Simulation summary

| Compound | Space group | Method | Result | experiment |
|---|---|---|---|---|
| Ba2PtO3 | Immm, orthorhombic | DFT (r2SCAN) | CBM effective mass 0.39 m_e | - |
| MgPd2Si | Cmcm, orthorhombic | DFT (r2SCAN) | unscreened plasma frequency 4.93 eV; vF,rms 7.14 ×10⁵ m/s; electrical resistivity times electron MFP 15.5 ×10⁻¹⁶ Ω m²; ωp,min 4.29 eV; maximum Drude plasma frequency 5.64 eV; best-axis ρλ 12.6 ×10⁻¹⁶ Ω m² | - |
| ScZr4Ti | C2/c, monoclinic | DFT (r2SCAN) | R(450 nm) 56 %; R(550 nm) 59 %; R(633 nm) 60 %; R(650 nm) 60 % | - |
| MgPdIn | I4mm, tetragonal | DFT (r2SCAN) | avg. Bader vol. (Mg) 5.9 Å3; avg. Bader vol. (Pd) 24.5 Å3; avg. Bader vol. (In) 23.6 Å3 | - |
| ZnGa4 | Fmmm, orthorhombic | DFT (r2SCAN) | average Zn Bader charge 0.04 e; average Ga Bader charge -0.01 e | - |
| Sr2Zn3Ga2 | C2/m, monoclinic | DFT (r2SCAN) | absorption cross section per unit volume of a small sphere in water from 400 to 700 nm 21 μm²/μm³; absorption cross section per unit volume of a small sphere in water from 700 to 1350 nm 5.9 μm²/μm³ | - |
| C10H16N4O8P2 | P-1, triclinic | r²SCAN+rVV10 shifted to the HSE06 gap | calculated onset–gap separation (E_onset − E_gap) 0.05 eV; photon energy hν at the 10 per micron onset of direct absorption 2.94 eV; linear absorption coefficient (direct transitions, 589 nm) 0.00 per μm; ideal solar cell efficiency for a 0.5 μm thick absorber with direct absorption only 4.9 % | - |
| Na3Ca2PaS6 | C2/m | DFT (r2SCAN) | VB1–VB2 splitting 0.13 eV | - |
| Ba5(AsO4)3S | P21/m, monoclinic | DFT (r2SCAN) | net magnetic moment μ 0.0 Bohr magnetons per atom | - |
| Na2MnCl4 | Cmmm, orthorhombic | r²SCAN+U+rVV10 | CBM effective mass 2.40 m_e | - |
| Sr2Pt3Al9 | Cmcm, orthorhombic | DFT (r2SCAN) | calculated band gap 0.0 eV | - |
| scheelite-type potassium tetraoxoruthenate(VII) | - | DFT (r2SCAN) | energy above the ground-state hull 0.0 meV per atom; E_coh per atom 4.31 eV atom⁻¹; ρ_calc 3.37 g/cm^3 | density = 3.32 g/cm³ |
| Sr2(CN2)ICl | Cm, monoclinic | r²SCAN shifted to the HSE06 gap | photon energy hν at the 1 per micron onset of direct absorption 5.63 eV; calculated onset–gap separation (E_onset − E_gap) 0.38 eV; photon energy hν at the 10 per micron onset of direct absorption 5.85 eV; linear absorption coefficient (direct transitions, 589 nm) 0.00 per μm; ideal solar cell efficiency for a 0.5 μm thick absorber with direct absorption only 0.0 % | - |
| Y2IrGe2 | C2/m | DFT (r2SCAN) | unscreened plasma frequency 2.91 eV; vF,rms 4.17 ×10⁵ m/s; electrical resistivity times electron MFP 26.2 ×10⁻¹⁶ Ω m²; ωp,min 2.40 eV; maximum Drude plasma frequency 3.59 eV; best-axis ρλ 19.9 ×10⁻¹⁶ Ω m² | - |
| CaMnF4 | I4/mcm, tetragonal | hybrid DFT (HSE06) | calculated minimum vertical gap between the valence and conduction bands 5.79 eV | - |
| C10H11Cl2NO2 | Pc, monoclinic | r²SCAN+rVV10 shifted to the HSE06 gap | photon energy hν at the 1 per micron onset of direct absorption 3.44 eV; calculated onset–gap separation (E_onset − E_gap) 0.07 eV; photon energy hν at the 10 per micron onset of direct absorption 4.04 eV; linear absorption coefficient (direct transitions, 589 nm) 0.00 per μm; ideal solar cell efficiency for a 0.5 μm thick absorber with direct absorption only 1.3 % | - |